Simulation summary

compound	case	method	remark	result
(0001)-oriented hexagonal La2O3 with a hydroxylated surface (OH coverage: 10.0 nm⁻²)	band of the O-H stretch of weakly hydrogen-bonded OH bonded to three La (the lower in wavenumber of 2 such; one mode per cell) at the reacting site before the step O-H* + MoO2Cl2 → O-MoO2Cl* + HCl, 1.2 nm² cell	r2SCAN+rVV10	such values missed their lab check in r2SCAN+rVV10; one of several forms of this termination	wave number (harmonic) 3719 1/cm; vibrational wavenumber in the harmonic approximation with hydrogen exchanged for deuterium 2706 1/cm
uncoated GaN(10-10) substrate	ordered monolayer of the carboxylic acid C7H6O2 (R-COOH → RCOO* + H*, R = phenyl, H* on a surface anion)	optB88-vdW on rev-vdW-DF2 geometries	this kind of calculation missed its lab check	optimal packing density among 2.43, 3.04 and 4.06 (lowest energy per molecule) 3.04 molecules/nm²
surface-hydroxylated α-Al2O3(0001) with bridge-bonded OH at an areal density of 15.3 nm⁻²	band of the O-H stretch of hydrogen-bonded OH bonded to two Al (the higher in wavenumber of 2 such; 2 modes per cell) at the reacting site after the step O-H* + MoOCl4 → O-MoOCl3* + HCl, 1.4 nm² cell	rev-vdW-DF2	the product may have lower forms	mean bond length ⟨r⟩ of the stretching bonds 0.975 Å
reaction Ni(tmeda)Cl2* → Ni(tmeda)Cl* + Cl* on Ni/Si-terminated NiSi(111) precovered with 5.2 Cl per nm²	1.54 nm² cell, tmeda: tetramethylethylenediamine	harmonic transition-state theory on RPBE//rev-vdW-DF2	the layer rearranges into a higher form than its reference, and a lower one may exist; the search may have missed a lower arrangement of the layer; may be too fast, as any rise to the separated fragments isn't counted; may be bound too weakly, as this method favours another spin; the reactant is unbound in this method, so this means little	log10 of the rate constant of the forward reaction in s⁻¹ at 200 °C 10.8; log10 of the rate constant of the forward reaction in s⁻¹ at 300 °C 11.1; log10 of the rate constant of the forward reaction in s⁻¹ at 400 °C 11.4